DFT results

Sn₃Ni₂ (P3̄m1) | PBEsol | Debye temperature from elastic constants 206.4 K